Q: What does r2SCAN+rVV10 give for amorphous Si0.486C0.216N0.297:H (26 at.% H, 2.189 g/cm3) (remark: a learned potential made the glass)?
A: The elastic modulus is 127 GPa, the avg. bond length is 1.836 angstrom, the formation energy is -0.395 eV per atom and the scalar pressure is -4.1 GPa.

Task: estimate the r2SCAN+rVV10 result for amorphous Si–B–N–O (14 at.% Si, 49 at.% B, 30 at.% N and 7 at.% O, 2.915 g/cm3) (remark: a learned potential made the glass).
Answer: elastic modulus 330 GPa, avg. bond length 1.682 angstrom, formation energy -0.667 eV per atom and scalar pressure 7.3 GPa

Task: estimate the r2SCAN+rVV10 result for amorphous Si–B–N–O (67 at.% Si, 5 at.% B, 18 at.% N and 10 at.% O, 2.483 g/cm3) (remark: a learned potential made the glass).
Answer: elastic modulus 129 GPa, avg. bond length 2.067 angstrom, formation energy -0.530 eV per atom and scalar pressure 0.67 GPa

Q: What does r2SCAN+rVV10 give for amorphous SiBCN (atomic ratio Si:B:C:N = 41:8:29:22, 2.530 g/cm3) (remark: a learned potential made the glass)?
A: The elastic modulus is 221 GPa, the avg. bond length is 1.841 angstrom, the formation energy is -0.233 eV per atom and the scalar pressure is -12 GPa.

Q: What does r2SCAN+rVV10 give for amorphous SiC (atomic ratio Si:C = 74:26, 2.560 g/cm3) (remark: a learned potential made the glass)?
A: The elastic modulus is 166 GPa, the avg. bond length is 2.138 angstrom, the formation energy is 0.229 eV per atom and the scalar pressure is -2.8 GPa.

Task: estimate the r2SCAN+rVV10 result for amorphous Si0.299B0.377N0.325:H (23 at.% H, 1.845 g/cm3) (remark: a learned potential made the glass).
Answer: elastic modulus 81.8 GPa, avg. bond length 1.768 angstrom, formation energy -0.411 eV per atom and scalar pressure 0.77 GPa

Task: estimate the r2SCAN+rVV10 result for amorphous Si0.217B0.59C0.193:H (17 at.% H, 2.239 g/cm3) (remark: a learned potential made the glass).
Answer: elastic modulus 194 GPa, mean coordination number 4.86, avg. bond length 1.839 angstrom, formation energy 0.200 eV per atom and scalar pressure 0.069 GPa

Task: estimate the r2SCAN+rVV10 result for amorphous SiBC (atomic ratio Si:B:C = 19:38:43, 2.527 g/cm3) (remark: a learned potential made the glass).
Answer: elastic modulus 288 GPa, avg. bond length 1.742 angstrom, formation energy 0.168 eV per atom and scalar pressure -6.2 GPa

Q: What does r2SCAN+rVV10 give for amorphous Si34N29C28B9 at 2.743 g/cm³ (remark: a learned potential made the glass)?
A: The elastic modulus is 253 GPa, the mean coordination number is 3.54, the avg. bond length is 1.755 angstrom, the formation energy is -0.339 eV per atom and the scalar pressure is -4.5 GPa.

Q: What does r2SCAN+rVV10 give for amorphous C3H2 (1.737 g/cm3) (remark: a learned potential made the glass)?
A: The elastic modulus is 101 GPa, the mean coordination number is 3.27, the avg. bond length is 1.448 angstrom, the formation energy is 0.161 eV per atom and the scalar pressure is 4.8 GPa.

Q: What does r2SCAN+rVV10 give for amorphous B7H3 (2.133 g/cm3) (remark: a learned potential made the glass)?
A: The elastic modulus is 258 GPa, the mean coordination number is 6.25, the avg. bond length is 1.755 angstrom, the formation energy is 0.140 eV per atom and the scalar pressure is 17 GPa.

Task: estimate the r2SCAN+rVV10 result for amorphous Si0.425N0.575:H (27 at.% H, 2.203 g/cm3) (remark: a learned potential made the glass).
Answer: elastic modulus 105 GPa, avg. bond length 1.751 angstrom, formation energy -0.775 eV per atom and scalar pressure -1.3 GPa

Task: estimate the r2SCAN+rVV10 result for amorphous SiCN (atomic ratio Si:C:N = 36:29:35, 2.756 g/cm3) (remark: a learned potential made the glass).
Answer: elastic modulus 241 GPa, mean coordination number 3.42, avg. bond length 1.738 angstrom, formation energy -0.395 eV per atom and scalar pressure -3.3 GPa

Task: estimate the r2SCAN+rVV10 result for amorphous B0.683N0.317:H (40 at.% H, 2.139 g/cm3) (remark: a learned potential made the glass).
Answer: elastic modulus 233 GPa, mean coordination number 4.61, avg. bond length 1.653 angstrom, formation energy -0.306 eV per atom and scalar pressure 13 GPa

Task: estimate the r2SCAN+rVV10 result for amorphous C61Si26N13 at 2.732 g/cm³ (remark: a learned potential made the glass).
Answer: elastic modulus 271 GPa, mean coordination number 3.44, avg. bond length 1.680 angstrom, formation energy 0.168 eV per atom and scalar pressure 1.5 GPa

Q: What does r2SCAN+rVV10 give for amorphous SiN (atomic ratio Si:N = 88:12, 2.376 g/cm3) (remark: a learned potential made the glass)?
A: The elastic modulus is 127 GPa, the mean coordination number is 3.84, the avg. bond length is 2.259 angstrom, the formation energy is 0.0572 eV per atom and the scalar pressure is -1.3 GPa.

Task: estimate the r2SCAN+rVV10 result for amorphous C:H (46 at.% H, 1.478 g/cm3) (remark: a learned potential made the glass).
Answer: elastic modulus 48.1 GPa, mean coordination number 3.30, avg. bond length 1.450 angstrom, formation energy 0.0881 eV per atom and scalar pressure 1.5 GPa

Q: What does r2SCAN+rVV10 give for amorphous B0.932N0.068:H (27 at.% H, 1.881 g/cm3) (remark: a learned potential made the glass)?
A: The elastic modulus is 185 GPa, the mean coordination number is 5.75, the avg. bond length is 1.766 angstrom, the formation energy is 0.00815 eV per atom and the scalar pressure is 2.5 GPa.

Q: What does r2SCAN+rVV10 give for amorphous Si–B–N–O (30 at.% Si, 42 at.% B, 19 at.% N and 9 at.% O, 2.638 g/cm3) (remark: a learned potential made the glass)?
A: The elastic modulus is 198 GPa, the mean coordination number is 3.94, the avg. bond length is 1.826 angstrom, the formation energy is -0.473 eV per atom and the scalar pressure is 1.6 GPa.

Task: estimate the r2SCAN+rVV10 result for amorphous SiBC (atomic ratio Si:B:C = 21:34:45, 2.609 g/cm3) (remark: a learned potential made the glass).
Answer: elastic modulus 295 GPa, avg. bond length 1.753 angstrom, formation energy 0.169 eV per atom and scalar pressure -5.5 GPa

Task: estimate the r2SCAN+rVV10 result for amorphous B–N (77 at.% B and 23 at.% N, 2.198 g/cm3) (remark: a learned potential made the glass).
Answer: elastic modulus 240 GPa, mean coordination number 4.43, avg. bond length 1.682 angstrom, formation energy -0.243 eV per atom and scalar pressure -2.9 GPa

Task: estimate the r2SCAN+rVV10 result for amorphous C72H28 at 2.044 g/cm³ (remark: a learned potential made the glass).
Answer: elastic modulus 188 GPa, mean coordination number 3.21, avg. bond length 1.444 angstrom, formation energy 0.288 eV per atom and scalar pressure 5.2 GPa

Task: estimate the r2SCAN+rVV10 result for amorphous SiC (atomic ratio Si:C = 78:22, 2.153 g/cm3) (remark: a learned potential made the glass).
Answer: elastic modulus 113 GPa, avg. bond length 2.194 angstrom, formation energy 0.354 eV per atom and scalar pressure -5.1 GPa

Task: estimate the r2SCAN+rVV10 result for amorphous Si0.108C0.892:H (26 at.% H, 2.274 g/cm3) (remark: a learned potential made the glass).
Answer: elastic modulus 200 GPa, mean coordination number 3.45, avg. bond length 1.577 angstrom, formation energy 0.327 eV per atom and scalar pressure 8.0 GPa

Task: estimate the r2SCAN+rVV10 result for amorphous SiN (atomic ratio Si:N = 56:44, 2.300 g/cm3) (remark: a learned potential made the glass).
Answer: elastic modulus 147 GPa, avg. bond length 1.915 angstrom, formation energy -0.657 eV per atom and scalar pressure -6.1 GPa

Task: estimate the r2SCAN+rVV10 result for amorphous Si0.352C0.437N0.211:H (29 at.% H, 2.686 g/cm3) (remark: a learned potential made the glass).
Answer: elastic modulus 234 GPa, mean coordination number 3.73, avg. bond length 1.761 angstrom, formation energy -0.179 eV per atom and scalar pressure 9.2 GPa

Q: What does r2SCAN+rVV10 give for amorphous Si55C45 at 2.399 g/cm³ (remark: a learned potential made the glass)?
A: The elastic modulus is 185 GPa, the avg. bond length is 1.970 angstrom, the formation energy is 0.300 eV per atom and the scalar pressure is -8.4 GPa.

Task: estimate the r2SCAN+rVV10 result for amorphous SiC (atomic ratio Si:C = 62:38, 2.505 g/cm3) (remark: a learned potential made the glass).
Answer: elastic modulus 191 GPa, avg. bond length 2.040 angstrom, formation energy 0.254 eV per atom and scalar pressure -8.1 GPa

Q: What does r2SCAN+rVV10 give for amorphous Si–O (91 at.% Si and 9 at.% O, 2.405 g/cm3) (remark: a learned potential made the glass)?
A: The elastic modulus is 118 GPa, the avg. bond length is 2.276 angstrom, the formation energy is -0.122 eV per atom and the scalar pressure is 2.2 GPa.

Q: What does r2SCAN+rVV10 give for amorphous Si0.602N0.398:H (7 at.% H, 2.312 g/cm3) (remark: a learned potential made the glass)?
A: The elastic modulus is 130 GPa, the avg. bond length is 1.957 angstrom, the formation energy is -0.532 eV per atom and the scalar pressure is -4.1 GPa.

Task: estimate the r2SCAN+rVV10 result for amorphous B0.182C0.818:H (45 at.% H, 2.194 g/cm3) (remark: a learned potential made the glass).
Answer: elastic modulus 256 GPa, mean coordination number 3.92, avg. bond length 1.541 angstrom, formation energy 0.209 eV per atom and scalar pressure 23 GPa

Q: What does r2SCAN+rVV10 give for amorphous Si0.822N0.178:H (10 at.% H, 2.182 g/cm3) (remark: a learned potential made the glass)?
A: The elastic modulus is 105 GPa, the avg. bond length is 2.206 angstrom, the formation energy is -0.0473 eV per atom and the scalar pressure is -2.6 GPa.